Task: estimate the GGA-PBEsol result for Sn2Ge3Si3 in Amm2.
Answer: formation energy 0.1 eV/atom

Task: estimate the GGA-PBEsol result for titanium sulfide (Ti2S) in P6_3/mmc (using the Ti2Se cell parameters).
Answer: elastic constant C33 217.4 GPa, elastic constant C44 73.95 GPa, Poisson's ratio (Hill average) 0.212, longitudinal speed of sound in a polycrystal 6.568 km/s, transverse speed of sound in a polycrystal 3.969 km/s and elastic Debye temperature 508.6 K

Task: estimate the GGA-PBEsol result for the Ti-Au-Al compound Ti2AuAl in I4/mmm (using the Hf2AuAl cell parameters).
Answer: magnetic moment 0.3 μB/atom

Task: estimate the PET-OMat-S (machine-learned potential) result for the Sc-Mn-Co compound Sc2MnCo3 in Cmmm.
Answer: formation energy -0.2 eV/atom

Q: What does HSE06+D3 give for Ga2TeS in R3m (-3% uniaxial strain along [1-100])?
A: The electron effective mass is 0.20 m_e.

Task: estimate the GLLB-SC result for CuAlTe2 in I-42d (+3% biaxial strain in the (001) plane).
Answer: hole mass (harmonic mean over directions) 0.311 m_e

Task: estimate the GLLB-SC result for magnesium cadmium zinc telluride (Mg2CdZnTe4) in Pm.
Answer: hole mass (harmonic mean over directions) 0.313 m_e

Task: estimate the HSEsol result for tantalum germanide (Ta2Ge) in I4/mcm.
Answer: calculated band gap 0.0 eV
As measured, Ta2Ge (phase not stated) has a band gap of 0 eV (a metal, no gap).